| Formula | Space group | System | Method | Spectral width of the emission at T = 300 K (h⁺ capture, initial q = 0) [eV] |
|---|---|---|---|---|
| 3C-SiC | F-43m | Pt on the Si site | DFT-HSE06 | 0.38 |